| Compound | Symmetry | Case | Functional | Result |
|---|---|---|---|---|
| monoclinic copper germanium sulphide | - | ε_biax = +1% in the (010) plane | PET-OMat-S (machine-learned potential) | energy difference ΔE with respect to the unstrained lattice 1.552 meV atom⁻¹; half-trace of the in-plane stress tensor (compression negative) 1.319 GPa |
| dimagnesium silicide (Mg2Si) | Fm-3m, no. 225 | uniaxial [111] strain of +2% | PET-OMat-S (machine-learned potential) | energy difference ΔE with respect to the unstrained lattice 2.758 meV atom⁻¹; axial stress under uniaxial loading (tensile positive) 1.964 GPa |